First-principles data

Formula & Space group & System & Functional & Remark & Result \\
\hline
Cu₂C₃S₃ & P1̄, triclinic & - & DFT-PBEsol & - & density of states within about 0.4 eV of the Fermi level 0.216 states/eV per atom; shear modulus (Hill average) 24.03 GPa; Young's modulus (Hill average) 63.66 GPa; Poisson's ratio (Hill average) 0.325 \\
ordered SiSe₀.₇₅S₀.₂₅ & P1, triclinic & - & r2SCAN+rVV10 & - & energy of mixing from SiSe and SiS in the Cmc21 structure 3.058 meV/atom \\
CrTiC & R3m, rhombohedral & neutral interstitial Cr (Crᵢ), 36-atom cell, from the pure elements & MS1 & doubtful: it includes the strain energy of another functional's geometry & formation energy 2.62 eV \\
CdPb₂Te₃ (001) surface & Immm, orthorhombic & 13.2 Å film & PET-OMat-S (machine-learned potential) & - & surface energy 0.21 J/m² \\
CuAu₄ (101) surface & I4/mmm, tetragonal & 11.3 Å film & DFT (r2SCAN) & - & work function 4.97 eV \\
vanadium diselenide (VSe₂) & Cmce, orthorhombic & 2D form, 4 layers & HSE06+D3(BJ) & - & largest spin moment on one atom 1.354 μB \\
Na2CdSnO4 & P2/m & neutral Na-on-Sn antisite, 32-atom cell, from the pure elements & hybrid DFT (HSE06) & doubtful: it includes the strain energy of another functional's geometry & formation energy 6.63 eV \\
ordered Ga₀.₂Al₀.₈As₀.₈Sb₀.₂ & I4̄m2, tetragonal & - & hybrid DFT (HSE06) & - & lattice constant a 4.083 Å; lattice constant c 28.86 Å; density 4.136 g/cm³; mean distance to the nearest neighbour 2.486 Å; shortest distance between two atoms 2.469 Å \\